Computed values

| formula | system | method | remark | ¹⁷O NMR quadrupolar coupling parameter C_Q [MHz] |
|---|---|---|---|---|
| InGaZnO4 with an amorphous structure | O atom (bonded to 2 In and 1 Zn; 3.02 Å from the defect) at interstitial H (charge -1; as a hydroxyl; nearest metals Ga at 2.5 Å, In at 2.6 Å, Zn at 2.8 Å, Zn at 2.9 Å and In at 3.1 Å) | HSE06 on r2SCAN geometries | such values missed their lab check; a learned potential made the glass; it may ionize in a larger cell; metals trap two of the electrons, and in HSE06 such forms are almost never as stable as charge +1 | 4.41 |